B8 FeO (P63/mmc): calculated and measured properties

Bulk modulus
- lab: 172 GPa (B8 (NiAs type), 900 K, nonstoichiometric FexO, high-pressure phase, extrapolated to zero pressure, diamond-anvil synchrotron XRD)
- calculated, r2SCAN+rVV10: 222 GPa